DFT results

Compound  Symmetry  System  Theory  Electron work function [eV]
TaNi  P4/nmm  (001) surface, 17.3 Å film  WC  3.80
(110)-oriented LaGa4Al surface  Cmcm  thickness t = 8.6 Å  DFT-r2SCAN  3.31